Computed values

Y3Pt12Sb (#123)
functional: r2SCAN
elastic constant (C11): 255 GPa
elastic constant (C12): 161 GPa
elastic constant (C13): 161 GPa
elastic constant (C33): 256 GPa
elastic constant (C44): 83.1 GPa
elastic constant (C66): 83.1 GPa

Zr5Sn3O (#193)
functional: r2SCAN
elastic constant (C11): 228 GPa
elastic constant (C12): 102 GPa
elastic constant (C13): 69.0 GPa
elastic constant (C33): 231 GPa
elastic constant (C44): 63.1 GPa